## La8Ge5Te (I-4)
r²SCAN results
remark: the magnetic order is undecided
maximum atomic magnetic moment μ_max: 0.09 μ_B
saturation magnetic polarisation Js: 0.04 T
modulus of the electron spin polarization P(EF): 31 %
energy of the lowest non-ferromagnetic order relative to the ferromagnetic state: 1 meV per magnetic atom